DFT results

AlPO4 (P21) by PBEsol -> shortest Al nearest-neighbor distance 1.730 angstrom